DFT results

MS1 gives ordered PtTe₀.₇₅Se₁.₂₅ (No. 6) (remark: doubtful: it includes the strain energy of another functional's geometry) a ΔE_mix vs. Pnma PtTe₂ and Pnma PtSe₂ of 4.886 meV atom⁻¹.